Calculated properties

formula & case & functional & remark & result \\
\hline
hydroxylated w-ZnO(0001) with a bridging OH coverage of 5.6 nm⁻² & C atom (in C4H13N2Si; bonded to 3 H and N; one of 4 alike) of the adsorbed product of the step O-H* + SiH(NMe2)3 → O-SiH(NMe2)2* + HNMe2, surface coverage 0.92 nm⁻² & r²SCAN+rVV10 & the slab has an unscreened polarization field; the product may have lower forms & shortest C-H bond distance 1.09 Å; longest C–H bond 1.11 Å; carbon–nitrogen bond length 1.45 Å; height h above the top non-H atom of the adsorbate-free slab 1.8 Å \\
(101) face of alpha-cristobalite (SiO2) bearing 4.9 OCH3 groups per square nanometer & C atom (in C2H6Al; bonded to 3 H and Al; one of 2 alike) of reacted AlMe3 (split into C2H6Al (on O) and C2H6 (with CH3 from the slab, with no bond to the surface)), surface coverage 0.61 nm⁻² & r²SCAN+rVV10 & other products may be lower & shortest C-H bond distance 1.09 Å; longest C–H bond 1.10 Å; carbon–aluminum bond length 1.96 Å; height h above the top non-H atom of the adsorbate-free slab 0.7 Å \\